First-principles data

At the r²SCAN+rVV10 with HSE06 band edges level, PtS2 on PtTeS (remark: this method failed a lab check: barrier for holes) shows a hole barrier from PtTeS into PtS<sub>2</sub> of 0.469 eV. At the r²SCAN+rVV10 with HSE06 band edges level, a bilayer with BiOCl on top of WTeSe (remark: this method failed a lab check: barrier for holes) shows a hole barrier from WTeSe into BiOCl of 2.78 eV.